* clean AlN(10-10), reaction NH2N(CH3)2(g) → NH2* + N(CH3)2* (dissociative adsorption; NH2 goes to the N atom and N(CH3)2 to the Al atom) at two top atoms that face each other across a trough (bare Al and bare N), 1.23 nm² cell: r2SCAN+rVV10 (remark: its k-points omit Γ, so the gap may be too wide) top of the slab's occupied states referenced to vacuum before the step -5.84 eV, energy of the slab's lowest unoccupied state relative to the vacuum level before reaction -2.42 eV
* amorphous SiO2 surface bearing 4.1 OH per square nanometer, etch step (*O)SiF3 + HF(g) + iPrOH(g) → *OH + CH3(CH(CH3)(OH))(g) + SiF4(g) (HF breaking the last Si-O back bond, with iPrOH as the proton's relay; once the site has reacted with 2 HF), at the Si that starts bonded to F at 1.56, F at 1.57, F at 1.57 and O at 1.60 Å, whose 1.60 Å bond breaks, 1.45 nm² cell: r2SCAN+rVV10 (remark: one patch of a glass that a learned potential made; one site of one small amorphous model; the surface is metastable, as it has a lower form) highest occupied orbital energy of the initial slab on the absolute vacuum scale -8.19 eV, slab LUMO energy vs. vacuum before the reaction step -1.76 eV, vacuum-referenced energy of the slab's highest occupied state after reaction and desorption of any volatile product -8.07 eV, E_LUMO of the reacted slab (E_vac = 0, any gas product removed) -1.64 eV